DFT results

Calculations on a N interstitial defect in silicon (charge -1, C2 symmetry, local vibrational mode: the highest of 2, an asymmetric Si-N-Si stretch) with DFT-r2SCAN yield a harmonic frequency ω of 1221 1/cm, a harmonic wavenumber for a supercell of 64 lattice sites with single-k-point sampling of 1197 1/cm and a localised-mode wavenumber in the harmonic approximation for ¹⁵N rather than ¹⁴N on the defect's N site of 1188 1/cm. With RPBE at r2SCAN's lattice, we obtain for B on Si's site next to C on O's site in alpha-quartz SiO2 in P3221 (charge 0, C1 symmetry, local vibrational mode: the 3rd highest of 3, in a phonon gap) (remark: its lab check passed, but had no case like this; may lie within the host's longitudinal optical band) a harmonic frequency ω of 865 1/cm.